Calculations on the neutral complex [TiO(C2F3O2)(OH)(H2O)3] in water (distorted octahedral, singlet, ligand bound by 1 carboxyl O; ligand, in any protonation state: trifluoroacetate) with B3LYP-D4/C-PCM with no outer waters yield an oxygen–hydrogen bond length for the most positive hydrogen of 0.972 Å, a ZPVE of 309.8 kJ/mol and a number of atoms directly bonded to the titanium atom of 6.